Within DFT-PBEsol, P diffusion along the coincidence interface of Cu(111) with β-Si3N4(0001) (matched at 9:1 surface cells, rotated by 0°, Si3N4 strained by -0.3% and -0.3%) (remark: the same calculation in r2SCAN missed its lab check; an idealized interface) is found to have an energy of the substitutional P above the most stable state of P there of 0.00 eV, an energy of the pair of substitutional P and a vacancy on Cu sites above the most stable state of P there of 0.70 eV and an energy of the P interstitial or interstitialcy above the most stable state of P there of 0.45 eV.